We ran DFT-HSE06 on an O vacancy with added OH near the interface of SiO2 on Si(001) (model 2) (0.8 Å from interface 1 on the Si side) (remark: one site in one model; a lower structure may be missing; not checked against measurements) and found that its passivation energy with atoms taken from or released to H2 and O2 molecules, E_F at mid-gap of Si (negative exothermic) is -3.17 eV and its energy of the passivation reaction consuming H2O and liberating 1/2 H2, for a Fermi level in the middle of the Si gap (negative values exothermic) is -0.56 eV.